With GGA-PBEsol, we obtain for Ga3 Mg1 Ni4 (space group R-3m, rhombohedral) an atomic volume of 12.2 A^3/atom.